We ran RPBE//rev-vdW-DF2 on CH3CH2OH adsorbed on the Ir(111) surface with 1.9 preadsorbed Cp ligands per nm² (1.61 nm² cell) (remark: the same calculation in rev-vdW-DF2 missed its lab check on clean surfaces; the layer has a lower arrangement that the search missed) and found that its adsorbate binding energy (negative = attractive) is 0.32 eV.
We ran ωB97M-V/SMD//B3LYP-D4 on the second transition state in the aqueous cleavage of the Zr-O bond of Zr(OH)3-OZr(OH)3 (a cluster model of ZrO2) by H3PO4 (no further explicit waters, etchant at 1 mol/L, a path on which the metal first binds the new group; at this point: H transfer) and found that its Wiberg bond order (WBO) of the zirconium–oxygen bond to the leaving group is 0.90, its intrinsic atomic orbital partial charge on the central zirconium atom is 1.81 e and its leaving O atom charge (IAO) is -0.80 e.
When an O atom (of a hydroxyl; neighbours Ga at 1.98 Å (which has 5 O), In at 2.16 Å (6 O), In at 2.51 Å (7 O); H at 1.002 Å; 1.0 Å from the defect) at interstitial H (charge +1; as a hydroxyl; nearest metals Ga at 2.3 Å, Ga at 2.4 Å, In at 2.5 Å, Ga at 3.0 Å and In at 3.0 Å) in amorphous indium gallium oxide with an atomic In:Ga ratio of 1:2 (1 eV broadening, energy scale calibrated to ZnO's measured peak) is calculated with LAK with a full core hole on r²SCAN geometries (remark: not checked against measurements; a learned potential made the glass), the height of the only peak in the O K-edge absorption cross-section is 1.25 Mb.
When a Zn atom (bonded to 4 O; 3.67 Å from the defect) at an O vacancy (charge +2; the missing O was bonded to 2 Ga and 1 Zn; nearest metals Ga at 2.0 Å, Ga at 2.4 Å, Zn at 2.9 Å, Ga at 3.0 Å and Zn at 3.7 Å) in amorphous gallium zinc oxide with an atomic Ga:Zn ratio of 2:1 is calculated with DFT-r2SCAN (remark: not checked against measurements; a learned potential made the glass; includes a lasting rearrangement of the glass; without the cell's charged background, about 0.2 eV higher per unit of positive charge; with the core hole its sign may differ), the initial-state Zn 1s core-level binding energy shift relative to the Zn average in the defect-free film is -0.10 eV and the Zn 1s binding energy shift in the initial-state approximation, relative to the same atom without the defect is 0.51 eV.
When water attack on the B-N bond of the boron nitride model cluster B(NH2)2-NHB(NH2)2, facilitated by H3PO4, in aqueous solution (3 further explicit waters, etchant at 1 mol/L, associative path) is calculated with r²SCAN-D4/SMD//B3LYP-D4 (remark: this method missed its lab check; the change with temperature is unreliable; probably overstates the barrier, as another protonated group would leave first), the log10 of the per-bond transition state theory rate in s⁻¹ at 80 °C in 1 M etchant is 3.9 and the log10 of the per-bond transition state theory rate in s⁻¹ at 160 °C in 1 M etchant is 5.6.
We ran HSE06 ΔSCF on an O atom (bonded to 3 Al at 1.72 to 1.82 Å; 2.3 Å from the defect's centre; 2.6 Å into the amorphous Al2O3 from the interface) at an O vacancy (charge 0; 4.2 Å into the amorphous Al2O3 from the interface) in a stack of a-ZrO2/a-Al2O3 stack (remark: atoms' shifts narrowly missed their lab check; one small model of the interface) and found that its change in the same atom's O 1s binding energy on introducing the defect is 0.00 eV.
We ran RPBE on r²SCAN geometries on dissolved Pt in ZrC (space group Fm-3m) (rich limits set by the pure elements or spontaneous vacancies, ignoring other compounds) (remark: the same calculation in r2SCAN missed its lab check; this route is in doubt) and found that its equilibrium activation energy Q for diffusion via Zr vacancies in the Zr-rich limit, measured from its lowest-energy site is 11.01 eV and its activation energy for Zr-vacancy-mediated diffusion at equilibrium under C-rich conditions, referenced to the most stable site is 8.57 eV.
When B on Ga's site at the Ga core of the 90° Shockley partial in GaAs (gallium monoarsenide) (space group F-43m) (Burgers vector 1/6⟨112⟩, line along ⟨110⟩, glide plane (111), core structure: glide set, with the double-period reconstruction, one defect per 16.0 Å of line) is calculated with DFT-r2SCAN, the shortest interatomic distance to B at the core in charge state 0 is 2.11 angstrom, the Löwdin Q(B), core site, charge state 0 is -0.40 e, the lowest-energy site to core center distance (q = 0) is 4.4 angstrom and the percentage excess in Voronoi volume, in the pristine core, at its preferred site in charge state 0 is -5.1 %.
We ran harmonic transition-state theory on rev-vdW-DF2 on the reaction cyclo[C(C(CH)(CH3))CHCHC(CH3)(O)CHCH]* → cyclo[C(C(CH)(CH3))CCHC(CH3)(O)CHCH]* + H* on Ru(10-11) (remark: this method missed its lab check on barriers) and found that its log10(k1/s⁻¹), forward step, T = 200 °C is 10.3, its log10(k1/s⁻¹), forward step, T = 300 °C is 10.8, its log10(k1/s⁻¹), forward step, T = 400 °C is 11.1 and its log10 of the site-normalized backward rate constant in s⁻¹ at unit coverages, 300 °C is 6.4.
We ran r²SCAN-D4/SMD//B3LYP-D4 with 12 explicit outer waters on the aqueous equilibrium [Ti(C2O4)2(OH)2]²⁻ + C2H2O4 ⇌ [Ti(C2O4)3]²⁻ + 2 H2O (ligand, in any protonation state: oxalate) (remark: not checked against measurements, and ωB97M-V/SMD's mean absolute error on binding constants is 2.5 log units) and found that its logarithm of the equilibrium constant (log_10 K) at 25 °C is 0.3.
When randomly placed Zr atoms on Al sites in CuAl2 (copper dialuminide) (space group I4/mcm) (11.9 per 100 lattice sites, or 18% of the Al sites, atoms at rest, averaged over directions) is calculated with LDA + Kubo-Greenwood on PBEsol geometries (remark: many defects may have changed form on relaxing), the ρ0 is 111 μΩ·cm and the residual electrical resistivity normalized by defect concentration is 9.3 μΩ cm per % of sites.
When an individual Zr atom on the (0001) surface of Zn is calculated with DFT-PBEsol (remark: the same calculation in r2SCAN+rVV10 missed its lab check on metal adatoms), the adsorption energy relative to the free atom (negative = bound) is -4.482 eV.